InAlAsBi (space group P-4m2) by HSE06 → calculated energy band gap 0.00 eV
NbTiY₂Ge₂ (space group P-4m2, #115) by r2SCAN+D3(BJ) → net magnetic moment μ 0.13 Bohr magnetons per atom
AlCd₂Ca₃ (space group P4/mmm, #123) by r2SCAN → formation enthalpy -0.32 eV per atom
InPt₄Ba (space group F-43m, #216) by r2SCAN → volume 19.7 Å3/atom